First-principles data

At the HSE06 hybrid DFT level, a P-for-In substitution in InAl3As4 (space group P-43m) (alloy with ordered site occupancies) shows a distance from the P atom to its nearest neighbour, As (charge -1) of 2.41 Å and a displacement of the P atom from the lattice site (charge -1) of 1.14 Å.